AgInAsCl in I2_12_12_1, -1% biaxial strain in the (001) plane / PET-OMat-S (machine-learned potential) / strain energy per atom: 0.716 meV atom⁻¹ / mean in-plane stress (negative in compression): -0.373 GPa
infinite-layer CaCoO2 in P4/mmm, +1.6% uniaxial strain along [100], other dimensions held / rigid-ion Morse (force field) / strain energy per atom: 2.482 meV atom⁻¹ / uniaxial normal stress (compression negative): 3.955 GPa
TiSiN in I4_1md, -0.8% biaxial strain in the (001) plane / MACE-MPA-0 (machine-learned potential) / strain energy per atom: 0.934 meV atom⁻¹ / mean in-plane stress (negative in compression): -1.683 GPa
BC8 Si, +1.5% biaxial strain in the (001) plane / PET-MAD-S 1.6 (machine-learned potential) / strain energy per atom: 4.953 meV atom⁻¹ / mean in-plane stress (negative in compression): 2.810 GPa
GaSe, two-dimensional (2D) nanosheet, +2.4% biaxial strain in its plane / AM05 / strain energy per atom: 9.343 meV atom⁻¹ / average in-plane stress σ2D (+ tensile, − compressive): 1.889 N/m
tetragonal CrB in I41/amd, -0.5% uniaxial strain along [100] / CHGNet 0.3.0 (machine-learned potential) / strain energy per atom: 0.099 meV atom⁻¹ / uniaxial normal stress (compression negative): -0.814 GPa
Hf2SnSiO8 in P-1, +0.5% biaxial strain in the (010) plane / GGA-PBE (remark: doubtful: it includes the strain energy of another functional's geometry) / strain energy per atom: -2.565 meV atom⁻¹
TiSn3S8 in R-3m, +3% uniaxial strain along [11-20], other dimensions held / GGA-PBEsol / strain energy per atom: 3.751 meV atom⁻¹ / uniaxial normal stress (compression negative): 2.057 GPa
AlOCl in Pmmn, -2% uniaxial strain along [100] / PBE+D3(BJ) / strain energy per atom: 3.719 meV atom⁻¹ / uniaxial normal stress (compression negative): -3.924 GPa
ScInGa2O6 in R3, +0.75% biaxial strain in the (0001) plane / r2SCAN meta-GGA / strain energy per atom: 1.532 meV atom⁻¹ / mean in-plane stress (negative in compression): 3.132 GPa
rock-salt BaS in Fm-3m, +1% uniaxial strain along [110] / GGA-PBEsol / strain energy per atom: 0.464 meV atom⁻¹ / uniaxial normal stress (compression negative): 0.560 GPa
YGaAlN3 in Imm2, +2.4% biaxial strain in the (001) plane / GGA-PBEsol / strain energy per atom: 16.15 meV atom⁻¹ / mean in-plane stress (negative in compression): 9.740 GPa
CsKO in F-43m, -0.8% biaxial strain in the (111) plane / MACE-MPA-0 (machine-learned potential) / strain energy per atom: -2.823 meV atom⁻¹ / mean in-plane stress (negative in compression): 1.464 GPa
Ba2SrTi3O9 in P4/mmm, -0.5% uniaxial strain along [001] / MACE-MPA-0 (machine-learned potential) / strain energy per atom: 0.234 meV atom⁻¹ / uniaxial normal stress (compression negative): -1.185 GPa
SnSi5Ge6 in Pm, +3.6% shear strain between [010] and [100] / GGA-PBE / strain energy per atom: 4.861 meV atom⁻¹ / σ_shear: 1.875 GPa
hexagonal WO3 in P6/mmm, -2% biaxial strain in the (10-10) plane / GGA-PBEsol / strain energy per atom: 21.42 meV atom⁻¹ / mean in-plane stress (negative in compression): -11.12 GPa
rock salt AgCl in Fm-3m, +3% uniaxial strain along [001], other dimensions held / r2SCAN+D4 / strain energy per atom: 3.953 meV atom⁻¹ / uniaxial normal stress (compression negative): 1.887 GPa
Ba2OS in R-3m, -1% biaxial strain in the (0001) plane / DFT-LDA / strain energy per atom: 1.721 meV atom⁻¹ / mean in-plane stress (negative in compression): -1.020 GPa
KNbO3 in Pm-3m, -2% biaxial strain in the (001) plane / GGA-PBEsol / strain energy per atom: 16.40 meV atom⁻¹ / mean in-plane stress (negative in compression): -10.49 GPa
Co2Ni3Si10 in I4/mmm, -1.5% biaxial strain in the (001) plane / GFN1-xTB (tight binding) / strain energy per atom: 1.270 meV atom⁻¹ / mean in-plane stress (negative in compression): -0.340 GPa
HfCoNiSi2 in I-4m2, +3% uniaxial strain along [001] / MACE-MPA-0 (machine-learned potential) / strain energy per atom: 6.396 meV atom⁻¹ / uniaxial normal stress (compression negative): 5.086 GPa
HfZrTa2O8 in Pm, -4.5% uniaxial strain along [100] / PET-MAD-S 1.6 (machine-learned potential) / strain energy per atom: 10.27 meV atom⁻¹ / uniaxial normal stress (compression negative): -7.881 GPa
InBAsP in Pmn2_1, -2.4% biaxial strain in the (001) plane / GGA-PBEsol / strain energy per atom: 11.22 meV atom⁻¹ / mean in-plane stress (negative in compression): -4.080 GPa
TaWGe2Si2 in C2/m, +3% biaxial strain in the (010) plane, other dimensions held / PET-MAD-S 1.6 (machine-learned potential) / strain energy per atom: 32.52 meV atom⁻¹ / mean in-plane stress (negative in compression): 11.24 GPa
Bi4Te2Se in R-3m, +1.6% uniaxial strain along [1-100] / PBE+D3(BJ) / strain energy per atom: 1.281 meV atom⁻¹ / uniaxial normal stress (compression negative): 0.788 GPa
CoNi2Si6 in Immm, -1.5% biaxial strain in the (001) plane / PET-OMat-S (machine-learned potential) / strain energy per atom: 3.924 meV atom⁻¹ / mean in-plane stress (negative in compression): -3.403 GPa
SrCeH6 in R-3m, +2.25% shear strain between [0001] and [1-100] / MACE-MPA-0 (machine-learned potential) / strain energy per atom: 0.751 meV atom⁻¹ / σ_shear: 1.029 GPa
Pt2GeSi in Pmc21, -3% uniaxial strain along [010] / PET-OMat-S (machine-learned potential) / strain energy per atom: 6.731 meV atom⁻¹ / uniaxial normal stress (compression negative): -4.414 GPa
HfZr3O8 in I-42m, +1.6% biaxial strain in the (110) plane, other dimensions held / GGA-PBE / strain energy per atom: 5.291 meV atom⁻¹ / mean in-plane stress (negative in compression): 4.329 GPa
MgZnSiO4 in C2/m, -3% uniaxial strain along [010], other dimensions held / GGA-PBE / strain energy per atom: 5.820 meV atom⁻¹ / uniaxial normal stress (compression negative): -5.597 GPa
Sr3Ge2As4 in P2_1/c, +2% biaxial strain in the (001) plane / GGA-PBEsol / strain energy per atom: 4.628 meV atom⁻¹ / mean in-plane stress (negative in compression): 1.389 GPa
FeCo2Sn3 in Cmmm, -1% uniaxial strain along [100] / PET-OMat-S (machine-learned potential) / strain energy per atom: 0.554 meV atom⁻¹ / uniaxial normal stress (compression negative): -1.048 GPa